Calculated properties

crystal & symmetry & case & method & remark & result \\
\hline
homogeneous gas-phase protolytic reaction between TaH$_{2}$Br$_{3}$ and H$_{2}$ producing TaH$_{3}$Br$_{2}$ and HBr & - & - & r2SCAN-D4//ωB97X-D3(BJ) & the same calculation in ωB97M-V missed its lab check on activation energies; the saddle lies below the separated products & ΔH‡ (298 K, singlet path, vs. separated reactants) 143.1 kJ/mol \\
aqueous In–As oxidation reaction between Br$_{2}$ and the In(OH)$_{2}$(H$_{2}$O)–AsH$_{2}$ molecular cluster model of InAs & - & reactants plus 3 explicit H2O, etchant conc. 1 M, multistep oxidative route & PBE0-D3(BJ)/SMD//B3LYP-D4 & this method missed its lab check; rough, as its top isn't a saddle; the metal has fewer neighbors than in many solids, so may react far more easily than its film; the metal may hold too few waters; ωB97M-V's barriers on metals are below measured ones & largest free energy barrier at 25 °C measured from the reactants or any preceding minimum 4.2 kJ/mol; log10 of the per-bond transition state theory rate in s⁻¹ at 25 °C in 1 M etchant 12.0 \\
amorphous In-Ga-Zn oxide (In:Ga:Zn = 3:1:1) & - & O atom (bonded to 4 In; 3.44 Å from the defect) at an O vacancy holding two H (charge +2; as one H on metal and a hydroxyl; the missing O was bonded to 1 In and 2 Ga; nearest metals Ga at 1.9 Å, Ga at 2.2 Å, In at 2.8 Å, In at 3.4 Å and In at 3.5 Å) & HSE06 on r2SCAN geometries & such values missed their lab check; a learned potential made the glass & ¹⁷O quadrupolar coupling constant C_Q 1.61 MHz \\
amorphous In-Ga-Zn-O (In:Ga:Zn = 1:2:1) & - & Zn atom (bonded to 4 O at 1.97 to 2.07 Å), defect-free, melt-quenched sample 5 & r²SCAN & such values missed their lab check; a learned potential made the glass & ⁶⁷Zn NMR quadrupolar coupling parameter C_Q 16.6 MHz; EFG tensor asymmetry 0.32 \\
low-cristobalite SiO$_{2}$(101) (single-silanol coverage: 4.9 nm⁻²) & - & band of the Si-O stretch of OH bonded to Si (mixed with the motion of the slab's own bonds; 4 modes per cell) at the reacting site after the step O-H* + SiMe3Cl → O-SiMe2Cl* + CH4, 1.6 nm² per periodic cell & GGA-PBEsol & not checked against measurements; the product may have lower forms; rough, from few k-points & in-plane infrared intensity I$_{x}$ + I$_{y}$ per cell 210 km/mol \\
initially bare Al(111), then modified (added O: 3.6 per nm²) & - & recoil ejection of AlO from the surface, kick along the outward normal to the group AlO as a whole with ligands that it shared with its neighbours, which has 6 Al-Al, 1 Al-O and 2 O-Al bonds to the surface and whose Al lies 0.61 Å below the highest atom, 0.83 nm² cell at 0 K, one trajectory after a recoil of 12.33 eV & r2SCAN molecular dynamics & - & restoring force on the AlO group at t = 175.65 fs 0.25 eV/Å \\
4H-SiC(000-1), with one H on each top C atom, after adsorbing 6.1 HCl per nm² & - & removal of one surface atom as SiCl3(g), 0.98 nm² cell & HSE06//r2SCAN+rVV10 & not checked against measurements; a rebuilt layer, which a real surface needn't reach; an upper bound; on the hexagonally stacked one of this polytype's two terraces & lowest removal energy found among the sites, with any ligands supplied by the surface 2.33 eV \\
earliest intermediate in the hydrolysis under H$_{3}$O⁺ acid of the Si-O bond joining Si(OH)F$_{2}$ to OSiH$_{3}$ (a SiO$_{2}$ cluster model) in water & - & 1 further explicit water, etchant at 1 mol/L, associative path; at this point: adduct & B3LYP-D4/C-PCM & - & silicon–oxygen separation along the bond to the leaving group 1.620 Å \\
zinc-blende GaSb & F-43m & vanadium (V, which isn't a vacancy) on Ga's site, net spin 2 μB at charge 0 and 3 μB at charge -1 & HSE06 & - & total mass-weighted distortion ΔQ (0/-1) 3.67 amu^½ Å; largest single-atom relaxation between charge states 0 and -1 0.21 Å \\
unpassivated Ge(100) reconstructed into asymmetric dimers with p(2×2) periodicity & - & gain peak (mostly the antisymmetric N-C stretch of CH3 bonded to N; the higher in wavenumber of 2 such) in the infrared difference spectrum (after less before, reacting groups only, field normal to the surface, 20 cm-1 line width) of the step Hf(NMe2)4 → Hf(NMe2)3* + NMe2*, 1.3 nm² per periodic cell & r2SCAN+rVV10 & the product may have lower forms & harmonic normal-mode frequency 1163 1/cm \\
monoclinic HfO$_{2}$ & P2$_{1}$/c, #14 & F–Lu complex (F$_\text{O}$–Lu$_\text{Hf}$), O site in a shell of 3 Hf, mean radius 2.08 Å, charge states +1 and 0 with net moments of 1 μB and 0 μB respectively & HISS & the host also self-traps holes; from an extrapolated curve; such barriers missed their lab check, and real ones can be far lower & classical barrier to hole trapping by the defect in charge state 0, from configuration-coordinate curves 0.08 eV; Marcus barrier for hole capture in charge state 0 0.08 eV \\
HfSiO4 & I41/amd & Mn on Hf's site, charge +1, spin 2, about Cs symmetry, nucleus: Mn with 6 O at 1.89 to 2.10 Å, part of the defect and with the most spin & DD-PBE0 on HSE06 geometries & not checked against measurements; the ground state is unsure & e²Qq/h (⁵⁵Mn) -28.5 MHz \\
a-InZnO (In:Zn = 1:3) & - & O atom (bonded to 2 In and 2 Zn; 3.13 Å from the defect) (the lower in coupling of 2 such) at an O vacancy holding one H (charge +1; as H on metal; the missing O was bonded to 1 In and 3 Zn; nearest metals Zn at 1.8 Å, Zn at 2.0 Å, In at 2.4 Å, Zn at 2.5 Å and Zn at 3.0 Å) & HSE06 on r2SCAN geometries & such values missed their lab check; a learned potential made the glass & ¹⁷O quadrupolar coupling constant C_Q -3.94 MHz \\
wurtzite AlN & P6$_{3}$mc, #186 & Ge–S complex (Ge$_\text{Al}$–S$_\text{N}$), charge -1, spin 1/2, about Cs symmetry, nucleus: Al with 4 N at 1.86 to 1.91 Å, 4.79 Å from the atom with the most spin, mean of 3 alike & PBEsol on HSE06 geometries & the sign means little, as η is near 1 & ²⁷Al nuclear quadrupole coupling constant (NQCC) -2.24 MHz \\
IrSi & Pnma, #62 & Li diffusion via vacancies, substitutional on the Si site, paired with a Si vacancy, b < a < c setting & RPBE on r2SCAN geometries & not checked against measurements; activation energies built on it missed their lab check & migration energy along [010] 0.78 eV; upper bound on the migration barrier for three-dimensional diffusion 1.54 eV; maximum saddle-point energy of the dopant-moving jumps, with the lowest dopant–vacancy pair as zero 0.15 eV \\
a-GaZnO (Ga:Zn = 1:1) & - & O atom (bonded to 1 Ga and 2 Zn; 3.91 Å from the defect) at an O vacancy (charge +2; the missing O was bonded to 1 Ga and 3 Zn; nearest metals Ga at 2.1 Å, Zn at 2.7 Å, Zn at 2.8 Å, Zn at 2.9 Å and Ga at 3.2 Å) & HSE06 on r2SCAN geometries & such values missed their lab check; a learned potential made the glass; includes a lasting rearrangement of the glass & ¹⁷O quadrupolar coupling constant C_Q 4.54 MHz \\